Simulation summary

- (101) surface of α-cristobalite SiO₂ with 4.9 Q³ silanols/nm², band of the bend of OH bonded to Hf (one mode per cell) at the reacting site after the step Hf-O-H* + ZnEt2 → Hf-O-ZnEt* + C2H6 (earlier: HfCl4 binds at O-H and loses Cl as HCl, then H2O replaces the grafted group's Cl with OH, releasing HCl (three times)), computational cell 1.6 nm² in area: rev-vdW-DF2 (remark: such values missed their lab check in r2SCAN+rVV10; the product may have lower forms; less sure, as it couples to atoms that were held) vibrational frequency in the harmonic approximation 496 cm^-1
- HfZrO₄ (Pc), magnesium–nitrogen defect pair (Mg_Hf–N_O), polar orthorhombic phase, Hf and Zr in alternate (001) planes, charge +3, at a 3-fold site of O, C1 symmetry, local vibrational mode: the 2nd highest of 3, an asymmetric O-N-O stretch: PBEsol at r2SCAN's lattice (remark: its lab check passed, but had no case like this) vibrational frequency in the harmonic approximation 1241 cm^-1
- NH₂/NH-terminated β-Si₃N₄(0001) (6.0 NH₂ nm⁻², 6.0 NH nm⁻²), band of the N-C stretch of CH3 bonded to N (mixed with the C-C stretch of CH3 bonded to C; the 3rd highest in wavenumber of 3 such; 2 modes per cell) at the reacting site after the step N-H* + Hf(NEtMe)4 → N-Hf(NEtMe)3* + HNEtMe, computational cell 1.5 nm² in area: DFT-PBEsol (remark: such values missed their lab check in r2SCAN+rVV10; the product may have lower forms) intensity-weighted mean harmonic frequency 990 cm^-1
- α-Ge, aluminum–hydrogen defect pair (Al_Ge–Hᵢ), at the measured lattice, charge 0, Cs symmetry, local vibrational mode: the 5th highest of 5, a bend or wag of H across its bonds to Ge and Al: DFT-r2SCAN (remark: the cell may be too small) vibrational frequency in the harmonic approximation 336 cm^-1
- o-HfO₂ (Pca2₁), lanthanum–nitrogen defect pair (La_Hf–N_O), charge 0, at a 4-fold site of O, C1 symmetry, local vibrational mode: the only one, mainly a stretch of O-N: RPBE at r2SCAN's lattice (remark: its lab check passed, but had no case like this; the structure may be metastable in r2SCAN; may lie within the host's longitudinal optical band) vibrational frequency in the harmonic approximation 783 cm^-1
- wurtzite BeO, hydrogen–hydrogen defect pair (Hᵢ–Hᵢ), charge 0, C3v symmetry, local vibrational mode: the 3rd highest of 3, mainly a rattling of the whole H2 molecule: HSE06 at r2SCAN's lattice vibrational frequency in the harmonic approximation 1196 cm^-1
- Si(001)-2×1 surface without adsorbates, band of the As-H stretch of AsH2 bonded to Si (the higher in wavenumber of 2 such; one mode per cell) at the reacting site after the step AsH3(g) → AsH2* + H* (at the two atoms of one dimer (bare Si and bare Sn)), computational cell 2.4 nm² in area: DFT-PBEsol (remark: the product may have lower forms) vibrational frequency in the harmonic approximation 2068 cm^-1
- uncovered (110) face of molybdenum, band of the in-plane vibration of H bonded to three Mo (the higher in wavenumber of 2 such; one mode per cell) at the reacting site before the step NMe2* + H* → HNMe2 (earlier: HNMe2 dissociates at a bond to H), computational cell 1.1 nm² in area: rev-vdW-DF2 (remark: such values missed their lab check in r2SCAN+rVV10) vibrational frequency in the harmonic approximation 805 cm^-1
- bare Ru(0001), band of the skeletal bend at C bonded to O and Ru (mixed with the skeletal bend at Ru bonded to C and 9 Ru; 2 modes per cell) at the reacting site after the step W(CO)6 → W(CO)5* + CO*, 1.0 nm² cell: r2SCAN+rVV10 (remark: such values missed their lab check in r2SCAN+rVV10; the product may have lower forms) intensity-weighted mean harmonic frequency 433 cm^-1
- hydroxyl-covered monoclinic ZrO₂(001) with 7.5 bridged OH groups per nm², band of the O-H stretch of weakly hydrogen-bonded OH bonded to two Zr (one mode per cell) at the reacting site after the step O-H* + MoO2Cl2 → O-MoO2Cl* + HCl, computational cell 1.1 nm² in area: DFT-PBEsol (remark: such values missed their lab check in r2SCAN+rVV10; the product may have lower forms) vibrational frequency in the harmonic approximation 3533 cm^-1
- bare Ir(111), band of the C-C stretch of CH3 bonded to C (mixed with the antisymmetric deformation of CH3 bonded to C; one mode per cell) at the reacting site after the step Pt(MeCp)Me3 → Pt(MeCp)Me2* + Me*, 1.0 nm² cell: DFT-PBEsol (remark: such values missed their lab check in r2SCAN+rVV10; other bonds also changed, which the equation doesn't show; the product may have lower forms) vibrational frequency in the harmonic approximation 1438 cm^-1
- OH/H-terminated AlN(10-10) (one OH on each surface Al, one H on each surface N), band of the O-H stretch of weakly hydrogen-bonded OH bonded to Al (4 modes per cell) at the reacting site before the step O-H* + HfCl4 → O-HfCl3* + HCl, computational cell 0.9 nm² in area: HSE06-D3(BJ) intensity-weighted mean harmonic frequency 3813 cm^-1
- bixbyite In2O3 (Ia-3), Si on In's site next to a vacancy of O, charge +3, C1 symmetry, local vibrational mode: the 4th highest of 4, mainly a stretch of O-Si: DFT-r2SCAN (remark: its lab check passed, but had no case like this) vibrational frequency in the harmonic approximation 738 cm^-1, harmonic vibrational frequency with silicon-30 substituted for the defect's silicon-28 atom 731 cm^-1, harmonic LVM frequency with one ¹⁶O located 1.69 Å from the defect Si replaced by ¹⁸O 718 cm^-1
- zinc-blende GaAs (F-43m), silicon–vacancy defect pair (Si_Ga–v_As), charge 0, Cs symmetry, local vibrational mode: the 3rd highest of 3: HSE06 at r2SCAN's lattice (remark: may lie within the host's longitudinal optical band) harmonic wavenumber for a supercell of 64 lattice sites with single-k-point sampling 305 cm^-1
- zinc-blende InP (F-43m), Be on In's site next to O on P's site, charge 0, C3v symmetry, local vibrational mode: the 5th highest of 8, mostly of atoms other than the defect's Be and O, 2-fold degenerate, in a phonon gap: DFT-r2SCAN (remark: its lab check passed, but had no case like this) vibrational frequency in the harmonic approximation 279 cm^-1
- wurtzite ZnO (P63mc), Cu on Zn's site next to interstitial Li, charge 0, Cs symmetry, local vibrational mode: the 5th highest of 7, mainly a stretch of O-Li, in a phonon gap: DFT-r2SCAN (remark: its lab check passed, but had no case like this) vibrational frequency in the harmonic approximation 361 cm^-1, harmonic mode frequency ω (defect Li as ⁶Li instead of ⁷Li) 365 cm^-1, harmonic LVM frequency with one ¹⁶O located 2.13 Å from the defect Li replaced by ¹⁸O 354 cm^-1
- hydroxyl-terminated α-Al₂O₃(0001) (15.3 μ-OH/nm²), band of the Mo-F stretch of F bonded to Mo (the higher in wavenumber of 2 such; one mode per cell) at the reacting site after the step O-H* + MoF6 → O-MoF5* + HF, computational cell 1.4 nm² in area: DFT-PBEsol (remark: such values missed their lab check in r2SCAN+rVV10; the product may have lower forms) vibrational frequency in the harmonic approximation 662 cm^-1
- 4H-SiC (P63mc), B on Si's site next to C on Si's site, 4H polytype, charge 0, C1 symmetry, local vibrational mode: the 2nd highest of 5 found about its light atoms, mostly of atoms other than the defect's C and B, in a phonon gap: RPBE at r2SCAN's lattice (remark: its lab check passed, but had no case like this; further local modes may be missing) vibrational frequency in the harmonic approximation 704 cm^-1
- cubic diamond (C), tin–hydrogen defect pair (Sn_C–Hᵢ), charge +1, nearly C3v symmetry, local vibrational mode: the 2nd highest of 2, a bend or wag of H across its bond to C, 2-fold degenerate: HSE06 at r2SCAN's lattice vibrational frequency in the harmonic approximation 1536 cm^-1
- β-Ga₂O₃, aluminum–silicon defect pair (Al_Ga–Si_Ga), charge +1, at a 6-fold site of Ga and a 4-fold site of Ga, Cs symmetry, local vibrational mode: the 2nd highest of 4: DFT-r2SCAN (remark: its lab check passed, but had no case like this) vibrational frequency in the harmonic approximation 881 cm^-1, harmonic vibrational frequency with silicon-30 substituted for the defect's silicon-28 atom 869 cm^-1
- wurtzite GaN (P6₃mc), cadmium–beryllium defect pair (Cd_Ga–Beᵢ), charge +1, C1 but nearly Cs symmetry, local vibrational mode: the 3rd highest of 7, in a phonon gap: HSE06 at r2SCAN's lattice (remark: its lab check passed, but had no case like this) vibrational frequency in the harmonic approximation 516 cm^-1
- zinc-blende CdTe (F-43m), P on Te's site next to P on Te's site, charge +2, C1 symmetry, local vibrational mode: the highest of 7 found about its light atoms, shared by the defect's P and P: RPBE at r2SCAN's lattice harmonic wavenumber for a supercell of 64 lattice sites with single-k-point sampling 425 cm^-1
- cubic ZnTe, hydrogen interstitial, charge -1, C2v symmetry, local vibrational mode: the highest of 4, an asymmetric Zn-H-Zn stretch: HSE06 at r2SCAN's lattice harmonic wavenumber for a supercell of 64 lattice sites with single-k-point sampling 1365 cm^-1
- OH-terminated amorphous InGaZnO₄ (6.9 OH nm⁻²), band of the Si-H stretch of SiH2 bonded to N and O (the lower in wavenumber of 2 such; one mode per cell) at the reacting site before the step O-SiH2(NHtBu)* + H2O → O-SiH2(OH)* + tBuNH2 (earlier: SiH2(NHtBu)2 binds at O-H and loses NHtBu as tBuNH2), computational cell 1.2 nm² in area: rev-vdW-DF2 (remark: such values missed their lab check in r2SCAN+rVV10; one small patch, and a learned potential made the glass) vibrational frequency in the harmonic approximation 2105 cm^-1